Within r2SCAN, Nb6CoAl2 [P-62m] is found to have a shear modulus of 76.9 GPa, a Young's modulus of 202 GPa, a Poisson ratio of 0.31, a density of 7.33 g/cm³, a hydrostatic bulk modulus of 177 GPa and a universal anisotropy index of 0.16.